NbVAu2 [P4/mmm] | DFT-PBEsol | θD from elastic constants: 291.8 K
MoPAs [Cmc21] | DFT-HSE06 | θD from elastic constants: 567.5 K
AlNbO4 [I41md] | DFT-PBEsol | θD from elastic constants: 717.5 K
Si2SeO3 [C2] | PET-MAD-S 1.6 (machine-learned potential) | θD from elastic constants: 410.0 K
ordered In0.5Ga0.5Se [Cc] | SevenNet-l3i5 (machine-learned potential) | θD from elastic constants: 152.4 K
AgCl2Cu [P-4m2] | DFT-PBEsol | θD from elastic constants: 120.2 K
CoAlSi [P21/m] | DFT-PBEsol | θD from elastic constants: 586.1 K
anti-CdI2-type Ti2O [P-3m1] | DFT-PBEsol | θD from elastic constants: 673.0 K
4H-CSi [P63mc], input structure in space group P63mc | DFT-r2SCAN | θD from elastic constants: 1194 K; vs experiment: Debye temperature = 1300 K (4H, 300 K)
B4CO4 [I-4] | DFT-PBEsol | θD from elastic constants: 1426 K
ordered Ge0.5Si5.5C [R3m] | DFT-PBEsol | θD from elastic constants: 578.3 K
CuAuHgSiSe4 [I-4] | DFT-PBEsol | θD from elastic constants: 190.5 K
ordered AcAl0.5In0.5Te2 [Pm] | PET-OMat-S (machine-learned potential) | θD from elastic constants: 188.9 K
AlPTeZn [R3m] | DFT-PBEsol | θD from elastic constants: 319.6 K
ordered In0.5Al0.25Ga0.25Te [P1] | DFT-PBEsol | θD from elastic constants: 172.4 K
Bi5O12Ti2 [C2/m] | DFT-PBEsol | θD from elastic constants: 326.3 K